## Mg2TiVIr2Zn2 (Pmn21), 2 + 2 superlattice
DFT (r2SCAN) results
reflectance R at λ = 589 nm: 61.46 %
real part of the complex refractive index at 589 nm: 3.125
optical constant k at λ = 589 nm: 3.926
real part of the complex refractive index at 193 nm: 1.181
optical constant k at λ = 193 nm: 2.050

## ordered Co$_3$Al$_{0.5}$Ga$_{0.5}$ (No. 129), 2/2 SL
MS-PBEl results
remark: doubtful: it includes the strain energy of another functional's geometry
formation energy: -0.22 eV/atom

## AgAuAl$_2$ (No. 6), 1/1 SL
SCAN results
remark: doubtful: it includes the strain energy of another functional's geometry
formation energy: -0.37 eV/atom

## InSn (No. 187), 1/1 SL
DFT (r2SCAN) results
computed E$_g$: 0.00 eV
lab value: InSn (phase not stated): band gap = 0 eV (a metal, no gap)